formula & space group & theory & result \\
\hline
InZr$_2$Te$_4$ & #10 & isotropic Eliashberg theory in r2SCAN & isotropic Eliashberg T$_c$ 0.6 K \\
PrRe$_4$Si$_2$ & #65 & r2SCAN & formation energy from the elements -0.5 eV atom⁻¹ \\
Ca2ReC2 & Pnma & r2SCAN & magnetic moment 0.0 Bohr magnetons per atom \\
GaVO$_4$ & #13 & r2SCAN & bulk modulus K 14 GPa \\